First-principles data

Crystal	Symmetry	System	Functional	Remark	Result
In-Zn-O in the amorphous phase (In:Zn at. ratio 5:1)	-	O atom (bonded to 2 In and 2 Zn at 1.89 to 2.28 Å), sample 1, generated by quenching, no defect introduced	LAK on r2SCAN geometries	such values missed their lab check; a learned potential made the glass	C_Q (e²qQ/h) of ¹⁷O -2.23 MHz
cyclo[CH2CH2CHCHCH2CHCHCH] adsorbed on Rh(111)	-	-	rev-vdW-DF2	-	Bader charge on the adsorbate (net) -0.14 e; adsorbate-induced work function change, one adsorbate per 1.01 nm² -1.29 eV; maximum harmonic vibrational wavenumber of the adsorbate 2971 1/cm
beta-gallium oxide	-	C_O-F_O associate, q = 0, S = 1/2, 3-fold and 3-fold coordinated O sites with mean Ga–O distances of 1.91 and 1.87 Å, approximate C1 symmetry	r2SCAN on HSE06 geometries	this charge is never the stable one	net spin magnetization summed over all C sites 0.82 electrons; net spin magnetization summed over all F sites 0.00 electrons; net spin magnetization summed over all Ga sites 0.02 electrons; net spin magnetization summed over all O sites 0.15 electrons
alpha-quartz SiO2	P3221	Al on Si's site next to B on Si's site, charge -1, C1 symmetry	PBEsol at r2SCAN's lattice	-	average distance between the defect B atom and 3 neighboring O atoms 1.460 angstrom
surface-bound Al(C₂H₅)F₂ on aluminum-terminated RuAl(100)	-	-	r2SCAN+rVV10//rev-vdW-DF2	the same calculation in rev-vdW-DF2 missed its lab check	adsorption energy ΔE_ads (exothermic negative) -2.81 eV; formation energy ΔE_f with respect to solid aluminum and gaseous CH₄, HF and H₂ -3.93 eV
first transition state in the aqueous cleavage of the Ge-Cl bond of Ge(OH)3-Cl by HF with H3O⁺	-	3 further explicit waters, etchant at 1 mol/L, its parts already together, associative path; at this point: Ge-F forms and H transfer	B3LYP-D4/C-PCM	-	r(Ge–Cl_leaving) 2.173 angstrom; absolute value of the imaginary frequency 141 1/cm; d(Ge–F) of the forming bond 2.422 angstrom; angle between the forming bond and the leaving-group bond 179 deg
a free-standing (-111) film of 5 cation layers cut from monoclinic (P21/c) ZrO2	-	in-plane lattice relaxed, with areas as cut, bare	r2SCAN+rVV10	the same calculation in HSE06 missed its lab check; the k-mesh can miss a band edge	mean bulk-based ionization potential (IP) of the top and bottom surfaces 7.16 eV
amorphous InGaZnO4 of low density (4.75 g/cm³)	-	Zn atom (neighbours O at 1.92, 1.92, 1.99 and 2.08 Å; nearest metal Ga at 3.04 Å; 3.24 Å from the defect) at interstitial H (charge 0; as H on metal; nearest metals Zn at 1.6 Å, In at 2.1 Å, Zn at 3.2 Å, In at 3.5 Å and Ga at 3.6 Å)	LAK on r2SCAN geometries	a learned potential made the glass; the structure isn't a minimum in HSE06; this form is never the stable one in HSE06	s-orbital spin population in the atom's PAW sphere -0.002 electrons; p-projected spin density integrated over the atomic PAW sphere -0.003 electrons; d component of the site-projected spin magnetisation (PAW sphere) 0.013 electrons